{"formula": "RuCo4AlSi4", "sg": "Amm2", "xc": "r2SCAN", "remark": "doubtful: it includes the strain energy of another functional's geometry", "E_mix (ref. RuCo4Al5 and RuCo4Si5, both Cmmm) [meV atom⁻¹]": -55.30}